Simulation summary

Bi2CuUS6 [R3] was studied in r2SCAN+rVV10, where its per-atom electron population of the occupied Bi(6s) states equals 1.9, its occupied Bi 6s band centre relative to the VBM equals -10.09 eV, its per-atom electron population of the occupied Bi(6p) states equals 2.1, its per-atom electron population of the occupied Cu(3d) states equals 9.7, its occupied Cu 3d band centre relative to the VBM equals -1.27 eV and its per-atom electron population of the occupied U(6d) states equals 2.6.